- α-quartz SiO2(0001) with 9.7 geminal silanols per nm², ordered monolayer of the aminosilane C10H16F9NSi (O-H* + R-SiMe2(NMe2) → O-SiMe2R* + HNMe2, R = 1H,1H,2H,2H-perfluorohexyl), 1.95 molecules per nm², 2 per cell: r²SCAN+rVV10 on rev-vdW-DF2 geometries (remark: this kind of calculation missed its lab check; such changes were mostly too negative) work function change upon coating (vacuum level shift, no band bending) -0.04 eV
- the gas-phase ligand exchange ReCl5 + SiH2Cl2 → ReHCl4 + SiHCl3: ωB97M-V//ωB97X-D3(BJ) (remark: not checked against measurements; strong spin-orbit coupling is left out) transition-state enthalpy relative to the separated reactants at 298 K for the triplet pathway 50.7 kJ mol⁻¹
- beta-gallium oxide (space group C2/m), Se<sub>O</sub> defect, on the O site with 3 Ga neighbours at a mean 1.91 Å, net spin 1 μB at charge +3 and 0 μB at charge +2: HISS (remark: one charge is never the lowest (negative U); this method missed its lab check) ε(3+/2+) − E<sub>v</sub> 1.26 eV, E<sub>c</sub> − ε(3+/2+) 4.13 eV
- C_S in the top S plane paired with the nearest-site C_S in the bottom plane of free-standing ML 2H-MoS<sub>2</sub>: HSE06 (remark: a charge is only barely stable; such values missed their lab check) ε(−/2−) − E<sub>v</sub> 2.14 eV, E<sub>c</sub> − ε(−/2−) 0.09 eV, (-1/-2) transition level referenced to vacuum -4.24 eV